DFT results

Task: estimate the r²SCAN result for a (001)-oriented surface of lanthanum hypophosphite (La(H2PO2)3) [P-1] (outermost layer H2P, subsurface O, from the bulk band edges).
Answer: ionisation energy 6.9 eV

Q: What does HSE give for a (001)-oriented Rb2CoF4 surface [I4/mmm] (outermost layer RbF, subsurface CoF2, from the bulk band edges)?
A: The ionisation energy is 4.8 eV.

Task: estimate the r²SCAN result for a (100)-oriented YRhO3 surface [Pnma] (outermost layer 2 O, subsurface Y, from the bulk band edges).
Answer: ionisation energy 4.8 eV

Q: What does HSE give for the (101) surface of Gd2Mo3O12 [P-421m] (ending in O over O and O, from the bulk band edges)?
A: The ionisation energy is 8.4 eV.

Task: estimate the HSE result for a (110)-oriented ZnGeAsP surface [I2_12_12_1] (outermost layer ZnGeP2, subsurface ZnGeAs2, from the bulk band edges).
Answer: ionisation energy 5.5 eV

Q: What does HSE give for a (0001)-oriented W3Se4S2 surface [P-6m2] (outermost layer Se, subsurface W, Se and S, from the bulk band edges)?
A: The ionisation energy is 5.3 eV.

Task: estimate the HSE result for a (010)-oriented surface of GST124 (GeSb2Te4) [Pbam] (outermost layer Te, subsurface Sb, from the bulk band edges).
Answer: ionisation energy 4.5 eV

Q: What does r²SCAN give for the (001) surface of Er(SeO3)Cl [Pnma] (ending in OCl over Se, from the bulk band edges) (remark: 4f levels left out)?
A: The ionisation energy is 7.9 eV.

Task: estimate the r2SCAN+rVV10 result for a (100)-oriented C2H6O6P2Pu surface [P2_1/c] (outermost layer H, subsurface 2 H, from the bulk band edges).
Answer: ionisation energy 5.8 eV

Task: estimate the HSE result for the (11-20) surface of Mg3IrO6 [R-3] (ending in O over 2 Mg, from the bulk band edges).
Answer: ionisation energy 6.9 eV

Q: What does HSE give for a (001)-oriented monoclinic barium magnesium disilicate surface (outermost layer O, subsurface Ba and SiO, from the bulk band edges)?
A: The ionisation energy is 7.1 eV.

Task: estimate the r²SCAN result for a (010)-oriented surface of barium zinc pyrophosphate (BaZnP2O7) [P-1] (outermost layer O, subsurface O and O, from the bulk band edges).
Answer: ionisation energy 7.5 eV

Q: What does r²SCAN give for a (110)-oriented Ca2MgCrN4 surface [Pmn2_1] (outermost layer Mg, subsurface CaN, from the bulk band edges)?
A: The ionisation energy is 2.7 eV.

Q: What does r²SCAN give for a (100)-oriented olivine-type Mg2SiSe4 surface (outermost layer Mg, subsurface 2 Se, from the bulk band edges)?
A: The ionisation energy is 6.7 eV.

Q: What does r2SCAN+rVV10 give for the (0001) surface of NaHoSe2 [R-3m] (ending in half a plane of Na over Se, from the bulk band edges) (remark: 4f levels left out)?
A: The ionisation energy is 3.3 eV.

Task: estimate the HSE result for a (100)-oriented AlZrSbO6 surface [P4_2nm] (outermost layer 3 O, subsurface AlZrSb, from the bulk band edges).
Answer: ionisation energy 9.0 eV

Task: estimate the r²SCAN result for a (001)-oriented zinc silicate-IV surface (outermost layer 2 O, subsurface Zn, from the bulk band edges).
Answer: ionisation energy 7.6 eV

Q: What does r2SCAN+U give for a (001)-oriented SrTi4O8 surface [P-1] (outermost layer a half layer of Sr, subsurface 3 O, from the bulk band edges) (remark: The ionisation energy lies outside the usual range, so it may be wrong)?
A: The ionisation energy is 1.4 eV.

Q: What does r2SCAN+U give for a (01-12)-oriented surface of cobalt orthogermanate (Co2GeO4) [R-3m] (outermost layer Co2O4, subsurface Ge, from the bulk band edges)?
A: The ionisation energy is 6.0 eV.

Q: What does r²SCAN give for a (001)-oriented beta-magnesium molybdate surface (outermost layer O (out of MgO), subsurface Mo, from the bulk band edges)?
A: The ionisation energy is 8.5 eV.

Q: What does r²SCAN give for a (11-2)-oriented CsNb(PO4)2 surface [C2/m] (outermost layer 2 O, subsurface O, from the bulk band edges)?
A: The ionisation energy is 8.2 eV.

Task: estimate the HSE result for a (101)-oriented chalcopyrite copper gallium sulfide surface (outermost layer Cu, subsurface S and Cu, from the bulk band edges).
Answer: ionisation energy 5.8 eV

Task: estimate the r2SCAN+U result for a (22-3)-oriented Ca2W3O8 surface [Cm] (outermost layer WO2 (out of Ca2W3O8), subsurface Ca2W2O6 (out of Ca2W3O8) and Ca2W3O8, from the bulk band edges).
Answer: ionisation energy 4.5 eV

Q: What does r2SCAN+rVV10 give for a (100)-oriented C5H8O5Zn surface [P2_1/c] (outermost layer H, subsurface H, from the bulk band edges)?
A: The ionisation energy is 6.2 eV.